First-principles data

## α-quartz silicon dioxide, F_{O}–As_{Si}, charge +1, spin 1/2, about C1 symmetry, nucleus: O with 2 Si at 1.61 to 1.63 Å, 3.13 Å from the atom with the most spin
r2SCAN on HSE06 geometries results
remark: this charge is never the stable one
¹⁷O CQ: -4.97 MHz
site spin magnetisation (Voronoi-cell integration): 0.013 electrons

## monoclinic hafnium dioxide, Sc_{Hf}, charge 0, spin 1/2, about C1 symmetry, nucleus: O with 3 Hf at 2.04 to 2.19 Å, 2.7 Å from the atom with the most spin
HSE06 results
remark: a lower, rearranged state exists; the sign means little, as η is near 1
¹⁷O CQ: -1.48 MHz
quadrupolar asymmetry parameter ηQ: 0.95